Computed values

compound; space group; case; method; remark; result
InGaZnO4; P2/m, no. 10; nitrogen replacing oxygen next to a zinc antisite on the gallium site, Ga/Zn row ordering, q = +3, S = 1/2, O site coordinated by 1 Ga and 3 In (mean 2.15 Å), approximate point group C1; DFT-HSE06; -; "net spin on all the Ga atoms 0.00 electrons; net spin on all the In atoms 0.02 electrons; net spin on all the N atoms 0.62 electrons; net spin on all the O atoms 0.34 electrons; net spin on all the Zn atoms 0.02 electrons"
wurtzite GaN; P63mc; Mg on Ga's site next to a vacancy of N, charge +1, spin 1/2, about Cs symmetry; r2SCAN on HSE06 geometries; this charge is never the stable one; "net spin on all the Ga atoms 0.53 electrons; net spin on all the Mg atoms 0.11 electrons; net spin on all the N atoms 0.36 electrons"
beta-Ga2O3; C2/m; P on O's site, charge 0, spin 1/2, on the O site with 3 Ga at a mean 1.91 Å, about Cs symmetry; r2SCAN on HSE06 geometries; this charge is never the stable one; "net spin on all the Ga atoms 0.07 electrons; net spin on all the O atoms 0.28 electrons; net spin on all the P atoms 0.65 electrons"
alpha-quartz SiO2; P3221; Ga on Si's site, charge +1, spin 1, about C1 symmetry; r2SCAN on HSE06 geometries; HSE06, which gave the structure, may spread the hole too far; "net spin on all the Ga atoms -0.01 electrons; net spin on all the O atoms 2.06 electrons; net spin on all the Si atoms -0.04 electrons"
diamond cubic Si; -; gallium at a substitutional site next to a lattice vacancy, charge state 0, total spin 1/2, point group approx. Cs; r2SCAN on HSE06 geometries; -; "net spin on all the Ga atoms 0.00 electrons; net spin on all the Si atoms 1.00 electrons"